crystal  space group  system  method  remark  result
gaseous HfMe  -  name: methylhafnium  binary-encounter-Bethe (BEB) theory on G0W0 levels//ωB97X-D3(BJ)  not checked against measurements  total electron-impact ionization cross section at the peak 10.8 Å²; electron energy at the peak of the ionisation cross section 52 eV
monoclinic zirconia  P2_1/c  aluminum atom occupying a zirconium lattice site neighboring a nitrogen atom occupying an oxygen lattice site, charge -1, spin 1/2, on the O site with 3 Zr at a mean 2.09 Å, about C1 symmetry, nucleus: O with 3 Zr at 2.05 to 2.16 Å, 2.82 Å from the atom with the most spin  r2SCAN on HSE06 geometries  this charge is never the stable one; in a test radical the isotropic part was over 25% off the all-electron value  a_iso(¹⁷O) -12.7 MHz; uniaxial hyperfine constant b of the oxygen-17 nucleus (A∥ = a + 2b) -5.70 MHz
the reaction Ir(MeCp)(cod)* → Ir(cyclo[C(CH2)CHCHCHCH])(cod)* + H* on Ir(111) precovered with 7.4 O per nm²  -  1.61 nm² cell, cod: 1,5-cyclooctadiene  harmonic transition-state theory on rev-vdW-DF2  this method missed its lab check on clean surfaces' barriers; any barrier to entering the layer is left out; may be too fast, as any rise to the separated fragments isn't counted  decadic logarithm of the reactive sticking coefficient at 300 °C in the absence of blocking by the layer -3.1
a shorted capacitor of wurtzite Al0.67Sc0.33N (0001) on Mo(110) and under Ru(0001)  -  8 cation planes thick, ordered alloy with zigzag chains of the rarer cation, bcc Mo and hcp Ru strained to fit the film, abrupt single-domain model, polarized away from the top interface  RPBE on r2SCAN+rVV10 geometries  not checked against measurements  normal component of the electric field within the film (negative if directed against the polarisation) -1.0 MV/cm
gas-phase ligand exchange between InCl3 and GeH4 to form InHCl2 and GeH3Cl  -  -  transition-state theory with Eckart tunneling on PW6B95-D3(BJ)//ωB97X-D3(BJ)  not checked against measurements  decadic logarithm of the reaction rate constant in cm³ per molecule per second at 100 °C in the high-pressure limit -24.2; decadic logarithm of the reaction rate constant in cm³ per molecule per second at 200 °C in the high-pressure limit -21.7; decadic logarithm of the reaction rate constant in cm³ per molecule per second at 300 °C in the high-pressure limit -20.1; decadic logarithm of the reaction rate constant in cm³ per molecule per second at 400 °C in the high-pressure limit -19.0
hydroxylated β-Ga2O3(010), with 5.8 terminal OH and 5.8 bridging OH per nm²  -  C atom (in C4H10GaO3; bonded to 2 H, O and C) of the adsorbed product of the step O-GaEt2* + O3 → O-GaEt(CH2CH2-OOOH)* (earlier: GaEt3 binds at O-H and loses Et as C2H6), coverage 0.73 per nm²  r2SCAN ΔSCF on r2SCAN+rVV10 geometries  its lab check passed, but had no case like this; the product may have lower forms  binding energy Eb of the carbon 1s level with respect to the vacuum level of the surface without adsorbates (calibrated to one measured line) 291.46 eV
a single Rh adatom at an A step (with a square microfacet) of Au(111)  -  -  transition-state theory on r2SCAN+rVV10  this method missed its lab check on barriers; the adatom is metastable, as it's lower once it enters or rearranges the surface  per-path rate constant for hopping along the foot of the step at 25 °C 19 s⁻¹; per-path rate constant for hopping along the foot of the step at 100 °C 3600 s⁻¹; per-path rate constant for hopping along the foot of the step at 250 °C 1.4e+06 s⁻¹; per-path rate constant for hopping along the foot of the step at 400 °C 3.8e+07 s⁻¹
atomic nitrogen on the stepped (10-15) surface of ruthenium  -  1.0 N atoms/nm², most stable site  r2SCAN+rVV10 on rescaled rev-vdW-DF2 geometries  the same calculation in rev-vdW-DF2 missed its lab check on pure metals  adsorption energy for NH3(g) + * → N* + 3/2 H2(g) (negative if exothermic) -0.49 eV
TaCl2F3 + HCl → TaCl3F2 + HF (gas-phase protonolysis)  -  -  transition-state theory with Eckart tunneling on ωB97M-V//ωB97X-D3(BJ)  this method missed its lab check on rates  decadic logarithm of the reaction rate constant in cm³ per molecule per second at 100 °C in the high-pressure limit -17.1; decadic logarithm of the reaction rate constant in cm³ per molecule per second at 200 °C in the high-pressure limit -16.3; decadic logarithm of the reaction rate constant in cm³ per molecule per second at 300 °C in the high-pressure limit -15.8; decadic logarithm of the reaction rate constant in cm³ per molecule per second at 400 °C in the high-pressure limit -15.4
SiO2(101) (α-cristobalite, single SiOH: 4.9 nm⁻²)  -  surface O atom (bonded to Si, and to Al of the adsorbate; 0.3 Å below the adsorbate-free surface's top heavy atom) beside the adsorbed product of the step O-AlEt2* + O3 → O-AlEt(CH2CH2-OOOH)* (earlier: AlEt3 monomer binds at O-H and loses Et as C2H6), coverage 0.61 per nm²  PBEsol ΔSCF on r2SCAN+rVV10 geometries  its lab check passed, but had no case like this; the product may have lower forms  binding energy Eb of the oxygen 1s level with respect to the vacuum level of the surface without adsorbates (calibrated to one measured line) 536.73 eV; O 1s core-level shift with respect to the substrate line -1.21 eV
zircon (ZrSiO4)  -  nitrogen atom occupying an oxygen lattice site neighboring the oxygen vacancy, charge +2, spin 1/2, about Cs symmetry, nucleus: O with 1 Si at 1.63 Å and 2 Zr at 2.10 to 2.37 Å, 2.94 Å from the atom with the most spin, mean of 2 alike  r2SCAN on HSE06 geometries  in a test radical the isotropic part was over 25% off the all-electron value  a_iso(¹⁷O) -5.69 MHz; uniaxial hyperfine constant b of the oxygen-17 nucleus (A∥ = a + 2b) -2.84 MHz
reaction Si2H6* → 2 SiH3* on Si-terminated Mo3Si(110) precovered with 7.4 Br per nm²  -  1.35 nm² cell  harmonic transition-state theory on rev-vdW-DF2  this method missed its lab check on clean surfaces' barriers; the saddle has no imaginary mode on a rigid slab; the layer rearranges into a higher form than its reference, and a lower one may exist; the saddle is mainly another motion than the bond's breaking  log10 of the rate constant of the forward reaction in s⁻¹ at 200 °C -24.3; log10 of the rate constant of the forward reaction in s⁻¹ at 300 °C -18.5; log10 of the rate constant of the forward reaction in s⁻¹ at 400 °C -14.4; decadic logarithm of the reactive sticking coefficient at 300 °C in the absence of blocking by the layer -31.1